{"compound": "RuNi2Sc3", "space_group": "P4/mmm", "method": "r²SCAN", "mean interband ε2 from 800 to 2500 nm": 33}
{"compound": "ZnPdRhZr", "space_group": "I-4m2", "method": "r²SCAN", "mean interband ε2 from 800 to 2500 nm": 24}
{"compound": "Mn3V5", "space_group": "P4/mmm", "method": "r²SCAN", "mean interband ε2 from 800 to 2500 nm": 45}
{"compound": "RuTi2Hf", "space_group": "Immm", "method": "r²SCAN", "mean interband ε2 from 800 to 2500 nm": 31}